With harmonic transition-state theory on rev-vdW-DF2, we obtain for the ALD surface step NH3* + Cl* → NH2* + HCl* on Ru(0001) with 5.9 nm⁻² of preadsorbed Cl (surface cell area 1.02 nm²) (remark: this method missed its lab check on clean surfaces' barriers) a log10 of the forward rate constant in site⁻¹ s⁻¹ at 200 °C and unit coverages of -7.2, a log10 of the forward rate constant in site⁻¹ s⁻¹ at 300 °C and unit coverages of -3.8, a log10 of the forward rate constant in site⁻¹ s⁻¹ at 400 °C and unit coverages of -1.4 and a lg(k_rev/s⁻¹) at 300 °C, site-normalised, unit coverages of 8.3.